Computed values

HSE06 gives O on P's site next to Si on Ga's site in zinc-blende GaP (F-43m) (in its lowest form at each charge) (remark: not checked against measurements) a formation energy change ΔE$_{form}$ of the defect in charge state 0 for a -1.5% hydrostatic change in cell volume of -150 meV, a formation energy change ΔE$_{form}$ of the defect in charge state 0 for a +1.5% hydrostatic change in cell volume of 138 meV, a change in defect formation energy at -2% biaxial strain in the (001) plane, most favorable orientation, charge state 0 of -625 meV, a change in defect formation energy at +2% biaxial strain in the (001) plane, most favorable orientation, charge state 0 of 24 meV, a strain-induced shift in formation energy for the lowest-energy defect orientation, uniaxial stress along [110], -1% strain, q = 0 of -168 meV and a strain-induced shift in formation energy for the lowest-energy defect orientation, uniaxial stress along [110], +1% strain, q = 0 of -16 meV.

scalar-relativistic r2SCAN predicts that a pair of neutral Li and Bi atoms in vacuum (lowest electronic state found, relative to the separate atoms) (remark: not checked against measurements) has a V(r = 0.4 Å) of 813.4 eV, a V(r = 0.45 Å) of 591.9 eV, a V(r = 0.5 Å) of 442.2 eV and a V(r = 0.6 Å) of 262.8 eV.

rev-vdW-DF2 predicts that N(CH$_3$)$_2$_ads → CH$_3$NCH$_2$_ads + H_ads on silicon-terminated TaSi$_2$(10$\bar{1}$2) has a length of the breaking C-H bond in the transition state of 1.66 Å, a transition-state imaginary-mode wavenumber with immobile slab atoms, sign dropped of 875 cm-1, a q$_{Bader}$(ads) at the TS of -1.17 e and a ZPE correction to the forward barrier of -0.23 eV.

optB88-vdW//r2SCAN+rVV10 predicts that the reaction [C4H12NSi]* + Mo(cht)(CO)3 → [C4H12NSi]Mo(cht)(CO)2* + CO (Mo(cht)(CO)3 = tricarbonyl(cycloheptatriene)molybdenum) at a full inhibitor layer of bis(dimethylamino)dimethylsilane (bound by SiMe2(NMe2)2 + H* → SiC4H12N* + C2H7N; 2.1 per nm²), less one molecule per cell, on a-SiO$_2$ with an OH site density of 4.1 sites/nm² (1.45 nm² cell) (remark: not checked against measurements; a lower path may exist; from a constrained structure, not a true saddle; one patch of a glass that a learned potential made; the constraint may raise the top; the reference layer relaxed to a lower form; the slab has a lower form) has an E$_{TS}$ relative to the separated reactants of 1.06 eV and a ΔE‡ (from the adsorbed state) of 2.10 eV.

PBE0-D3(BJ)//ωB97X-D3(BJ) gives the gas-phase silylation MoO2(acac)2 + Si2H6 → MoO2(SiH3)(acac) + SiH3OC(CH3)(CHC(CH3)(O)) (acac: acetylacetonate) (remark: not checked against measurements; part of the path wasn't followed, so the barrier may be higher) a Δ‡H at 298 K (singlet PES, referenced to separated reactants) of 162.7 kJ mol⁻¹.

BEEF-vdW on rescaled rev-vdW-DF2 geometries predicts that Sb in place of one Co atom 0.1 Å below the Co/Si-terminated CoSi(100) surface (Sb relaxes off the site) (remark: the same calculation in rev-vdW-DF2 missed its lab check on pure metals; the clean slab may be magnetic; metastable, as the impurity lies lower away from the site) has a ΔE for host + SbH$_3$(g) → host with Sb replacing one Co + 3/2 H$_2$(g) + Co(s, ferromagnetic) of -0.93 eV.

PBEsol + defect scattering theory gives an iron interstitial defect (Fe$_{\mathrm{i}}$) in cubic CoSi$_2$ (Fm$\bar{3}$m) (remark: not checked against measurements) a dρ_0/dc (c → 0) of 8.52 μΩ cm per at.%.

optB86b-vdW gives a bilayer of GaSe-type Ga2SSe (Se-Ga-Ga-S from the bottom) on H-MoTe2 in AbA BaaB stacking (sites lettered from the bottom, anions in capitals, strained to a common lattice) (remark: not checked against measurements) a VB edge position relative to E$_{vac}$ on the upper side of -5.370 eV and an E$_C$ − E$_{vac}$,top of -4.379 eV.

ωB97M-V//ωB97X-D3(BJ) gives gaseous Ru(O)H⁻ (triplet, anion of: hydridooxoruthenium) (remark: the singlet is spin-contaminated, so the true gap is probably about twice this; a ground state's spin is unsure) an E(singlet) − E(triplet) of 0.18 eV.

ωB97M-V//ωB97X-D3(BJ) predicts that the gas-phase dissociative electron attachment e⁻ + CF3CF=CH2 → CF3CCH2⁻ + F (parent molecule: 2,3,3,3-tetrafluoropropene) (remark: not checked against measurements) has a thermochemical onset at 0 K of 3.37 eV.

r2SCAN on r2SCAN+rVV10 geometries predicts that an Al atom (bonded to 3 C, and to N of the surface) of intact adsorbed AlMe3 on β-Si$_3$N$_4$(0001) surface with 6.0 NH$_2$ and 6.0 NH groups per nm² (coverage 0.67 per nm²) has a Bader effective charge of aluminum in the ground state of 2.31 e, a Q$_{Bader}$ of Al (final state, incl. core-hole charge) of 2.40 e and a Bader electrons gained by the adsorbate upon core-hole creation (overestimates the charge transfer) of 0.17.

r2SCAN+rVV10 predicts that the reaction Si-N + NH3 → Si-NH2 + H-N of one molecule with one Si-N bond in amorphous Si4O5N2 (at one 1.71 Å bond picked as typical, with the attacked Si bonded to 4 N, and the leaving N to 3 Si at angles of 113° and 129° to the bond) (remark: this method missed its lab check on reaction energies; a learned potential made the glass; other bonds change too; the attacked bond doesn't fully break) has a net reaction energy E$_{rxn}$ (reference: molecule in vacuum and empty glass matrix, negative values favorable) of 2.05 eV.

LAK + Boltzmann transport gives bcc Mo(211) roughened by 0.5 monolayer of its own atoms on random lattice sites (mean of 2 samples, 146 Å² surface cell) (remark: the same calculation in r2SCAN missed its lab check) a fraction of drift momentum lost in surface scattering, 1 - p (0 if specular) of 0.775, a one surface's contribution to (ρ − ρ$_0$)d in a thick film, averaged over all current directions of 9.19 μΩ cm nm, a surface-scattering contribution to the resistivity–thickness product per surface, thick-film limit, current along [1$\bar{1}$$\bar{1}$] of 7.94 μΩ cm nm and a surface-scattering contribution to the resistivity–thickness product per surface, thick-film limit, current along [01$\bar{1}$] of 10.44 μΩ cm nm.

CCSD(T)//ωB97X-D3(BJ) gives ion-pair dissociation of gaseous W(OH) into W⁺ and OH⁻ by electron impact (remark: not checked against measurements; a ground state's spin is unsure) a thermochemical onset at 0 K of 10.34 eV.

scalar-relativistic LDA predicts that an isolated pair of neutral F and Re atoms (lowest electronic state found, classical scattering by the repulsive part of the potential, by centre-of-mass energy) (remark: not checked against measurements) has a transport cross-section σ$_{tr}$ at E = 100 eV of 2.86 Å², a transport cross-section σ$_{tr}$ at E = 300 eV of 1.81 Å², a transport cross-section σ$_{tr}$ at E = 1000 eV of 0.977 Å² and a transport cross-section σ$_{tr}$ at E = 3000 eV of 0.484 Å².

RPBE//rev-vdW-DF2 predicts that breakdown of NiO(CH$_2$CHCH$_2$) already adsorbed on nickel (111) into NiO* and CH$_2$CHCH$_2$* (remark: this method puts whole depositions too far uphill) has a reaction energy with each species adsorbed separately of 0.66 eV.